Calculations on B$_{\mathrm{Ga}}$–H$_{\mathrm{i}}$ in GaAs (gallium(III) arsenide) (charge 0, spin 1/2, about C3v symmetry, nucleus: As with 1 H at 2.02 Å and 3 Ga at 2.42 to 2.43 Å, with the most spin) with PBEsol on HSE06 geometries yield a ⁷⁵As NQCC of 82.9 MHz and a Voronoi spin population of the atom of 0.445 electrons.
Calculations on As$_{\mathrm{N}}$–F$_{\mathrm{N}}$ in GaN (gallium(III) nitride) (charge +1, spin 1/2, about C1 symmetry, nucleus: As with 4 Ga at 2.27 to 2.31 Å, part of the defect, 2.28 Å from the atom with the most spin) with DD-PBE0 on HSE06 geometries (remark: this charge is never the stable one) yield a ⁷⁵As NQCC of 40.5 MHz and a Voronoi spin population of the atom of 0.027 electrons.